First-principles data

splitting of Si(CH3)3–OSiH3 (a cluster mimicking low-k organosilica) at the Si–O bond by H3PO4 and H3O⁺ acting together in water, microsolvated by 3 additional H2O, c(preassociated etchant) = 1 mol/L, direct path without an adduct
functional: ωB97M-V/SMD//B3LYP-D4
remark: this method missed its lab check
Gibbs free energy of association of the separated reactants into the reactant complex at 25 °C: 24.8 kJ mol⁻¹
Gibbs free energy of the transition state (Si–O formation, Si–O cleavage and 2 H transfers) relative to the separated reactants at 25 °C: 84.3 kJ mol⁻¹
ΔG of the product complex vs. separated reactants (25 °C): 19.2 kJ mol⁻¹

the aqueous cleavage of the Si-O bond of Si(OH)2-O in the ring Si(OH)2O(SiH2O)4 (a cluster model of SiO2) by water, 3 further explicit waters, in pure water, associative path
functional: PBE0-D3(BJ)/SMD//B3LYP-D4
remark: this method missed its lab check
Gibbs free energy of association of the separated reactants into the reactant complex at 25 °C: 3.5 kJ mol⁻¹
relative Gibbs energy of TS1 (Si-O formation, 25 °C, separated reactants taken as zero): 53.4 kJ mol⁻¹
ΔG(INT1, adduct) at 25 °C relative to separated reactants: 50.7 kJ mol⁻¹
Gibbs free energy of the second intermediate (adduct) relative to the separated reactants at 25 °C: 77.6 kJ mol⁻¹
relative Gibbs energy of intermediate 3 (adduct, 25 °C, separated reactants = 0): 73.2 kJ mol⁻¹
ΔG of the product complex vs. separated reactants (25 °C): 17.4 kJ mol⁻¹